DFT results

We ran DFT (r2SCAN) on Ti3Mn2Al3 [Immm] and found that its d ln μ/d ln V of the magnetic moment μ is 1.68 and its incompressibility K is 96.9 GPa.

When Ti2In3 [P4/m] is calculated with DFT (r2SCAN), the d ln μ/d ln V of the magnetic moment μ is 6.00 and the incompressibility K is 86.8 GPa.

We ran DFT (r2SCAN) on ScHfCoSi2 [C2/m] and found that its d ln μ/d ln V of the magnetic moment μ is 4.12 and its incompressibility K is 147 GPa.

When La3Si [Cmcm] is calculated with DFT (r2SCAN), the d ln μ/d ln V of the magnetic moment μ is 1.57 and the incompressibility K is 33.4 GPa.

When GdScSb [P4/nmm] is calculated with r²SCAN+rVV10, the d ln μ/d ln V of the magnetic moment μ is 0.12 and the incompressibility K is 72.4 GPa.

When Ce (cerium metal) [Cmcm] is calculated with DFT (r2SCAN), the d ln μ/d ln V of the magnetic moment μ is 16.3 and the incompressibility K is 41.5 GPa. In the lab, Ce (γ, Fm-3m) shows a bulk modulus of 21.5 GPa (298 K).

When Cu2Hg2SF6 [Fd-3m] is calculated with DFT (r2SCAN), the d ln μ/d ln V of the magnetic moment μ is 0.04 and the incompressibility K is 103 GPa.

When LaMn4S8 [R-3m] is calculated with DFT (r2SCAN), the d ln μ/d ln V of the magnetic moment μ is 0.45 and the incompressibility K is 47.1 GPa.

When CeCoGeH [P4/nmm] is calculated with DFT (r2SCAN), the d ln μ/d ln V of the magnetic moment μ is 2.03 and the incompressibility K is 66.4 GPa.

We ran DFT (r2SCAN) on Ca3Hg [Pnma] and found that its d ln μ/d ln V of the magnetic moment μ is -0.56 and its incompressibility K is 24.3 GPa.

When NbFeGa [Imma] is calculated with DFT (r2SCAN), the d ln μ/d ln V of the magnetic moment μ is 1.60 and the incompressibility K is 164 GPa.

When Mn2FeAs [F-43m] is calculated with DFT (r2SCAN), the d ln μ/d ln V of the magnetic moment μ is 1.09 and the incompressibility K is 92.6 GPa.